Computed values

otherwise clean GaN(11-20) surface, reaction H2(g) + Cl* → H* + HCl(g) (exchange with a surface group; the molecule's H atom bonds to the surface group's Cl atom, and the rest of the molecule stays on the surface) at a surface Ga atom, H bonded to a neighbouring N, A = 1.14 nm² per cell; r²SCAN+rVV10 (remark: not checked against measurements); adsorption energy before reaction (negative if bound): -0.20 eV; reaction energy (from the separated reactants to the separated products): 1.20 eV; reaction energy (from the separated reactants to the adsorbed products, before desorption): 0.45 eV; desorption energy of the gaseous product: 0.75 eV
dried amorphous SiO2, with strained, exposed Si and 1.4 free OH per nm², reaction O-H* + HfCl4 → O-HfCl3* + HCl (first ligand exchange), A = 1.45 nm² per surface cell; HSE06-D3(BJ)//r²SCAN+rVV10 (remark: not checked against measurements; one patch of a glass that a learned potential made); adsorption energy before reaction (negative if bound): -1.35 eV; reaction energy (from the separated reactants to the separated products): -0.49 eV; reaction energy (from the separated reactants to the adsorbed products, before desorption): -0.93 eV; desorption energy of the gaseous product: 0.44 eV
Ge(111) surface with each topmost Ge atom bonded to one H atom, etch step (*Ge)GeHCl2 + HF(g) → *GeH + GeHCl2F(g) (HF breaking the last Ge-Ge back bond), simulation cell of 1.25 nm²; r²SCAN+rVV10 (remark: not checked against measurements); adsorption energy before reaction (negative if bound): -0.29 eV; reaction energy (from the separated reactants to the separated products): 0.21 eV; reaction energy (from the separated reactants to the adsorbed products, before desorption): -0.02 eV; desorption energy of the gaseous product: 0.23 eV
H-covered Si(001)-2×1, strained by −3.0% in its plane, reaction Si2H6(g) + H* → SiH3* + SiH4(g) (exchange with a surface group; the molecule's Si atom gives one of its own H atoms to the leaving group, and takes the surface's) at a surface Si atom, 2.22 nm² cell; ωB97M-V//r²SCAN+rVV10 (remark: not checked against measurements); adsorption energy before reaction (negative if bound): -0.44 eV; reaction energy (from the separated reactants to the separated products): -0.32 eV; reaction energy (from the separated reactants to the adsorbed products, before desorption): -0.52 eV; desorption energy of the gaseous product: 0.20 eV
clean (001) surface of GaAs in the β2(2×4) structure, reaction In(CH3)3(g) → In(CH3)2* + CH3* (dissociative adsorption; In(CH3)2 goes to the As atom and CH3 to the Ga atom) at a threefold atom at the trench's edge and the dimer atom that it bears (bare Ga and bare As), A = 2.55 nm² per surface cell; rev-vdW-DF2//r²SCAN+rVV10 (remark: not checked against measurements); adsorption energy before reaction (negative if bound): -0.58 eV; reaction energy (from the separated reactants to the product): -1.58 eV
β-Si3N4(10-10) with mixed NH2 (4.5 per nm²) and NH (4.5 per nm²) termination, reaction NH2* + HCOOH → O2CH* + NH3 (surface group's replacement), A = 1.32 nm² per surface cell; rev-vdW-DF2//r²SCAN+rVV10 (remark: not checked against measurements); adsorption energy before reaction (negative if bound): -0.87 eV; reaction energy (from the separated reactants to the separated products): -0.48 eV; reaction energy (from the separated reactants to the adsorbed products, before desorption): -0.86 eV; desorption energy of the gaseous product: 0.38 eV
H-terminated Si0.5Ge0.5(100)-(2×1) surface with one H per dimer atom, etch step (*Ge)(*GeH)(*Si)SiH + HCl(g) → (*Ge)(*Si)SiHCl + *GeH2 (HCl breaking the Si-Ge dimer bond), initial Si site coordination: 1 H at 1.49 Å + 1 Si at 2.36 Å + 2 Ge at 2.40/2.45 Å, A_cell = 1.22 nm²; RPBE//r²SCAN+rVV10 (remark: not checked against measurements; one random arrangement of the alloy); adsorption energy before reaction (negative if bound): 0.08 eV; reaction energy (from the separated reactants to the product): -0.38 eV
fluorinated (-111)-oriented slab of monoclinic HfO2 with 18.3 × 10¹⁴ fluorine atoms per cm², ligand transfer F* + SOCl2 → Cl* + SOFCl, which hands Cl to a top Hf atom (originally bonded to 5 F and 3 O), surface area of 1.31 nm² per cell; r²SCAN+rVV10 (remark: not checked against measurements; the starting site has a lower form; the surface is metastable, as it has a lower form); adsorption energy before reaction (negative if bound): -0.72 eV
amorphous InGaZnO4 with 6.9 OH per nm², etch step HF(g) → F (on 1 Ga) + H (on 1 O) (HF splitting its H-F bond, starting over Ga and O), 1.16 nm² cell; RPBE//r²SCAN+rVV10 (remark: not checked against measurements; one patch of a glass that a learned potential made; the surface is metastable, as it has a lower form); adsorption energy before reaction (negative if bound): -0.51 eV; reaction energy (from the separated reactants to the product): -0.30 eV
4H-SiC(000-1) with single-bilayer steps and hydrogen passivation everywhere but the reaction site, reaction NH3(g) → NH2* + H* (dissociative adsorption) at two neighbouring atoms of a step's edge (bare Si and bare Si), A = 2.62 nm² per surface cell; ωB97M-V//r²SCAN+rVV10 (remark: not checked against measurements; a structure isn't fully relaxed; its electronic state is in doubt); adsorption energy before reaction (negative if bound): -1.55 eV; reaction energy (from the separated reactants to the product): -4.00 eV